Calculated properties

| crystal | space group | system | theory | remark | formation energy per atom [eV atom⁻¹] |
|---|---|---|---|---|---|
| ReSeS | - | nanosheet | DFT (PBE) | - | -0.2 |
| Fe2BiLaO6 | R32 | FM spin arrangement | WC | doubtful: it includes the strain energy of another functional's geometry | -1.9 |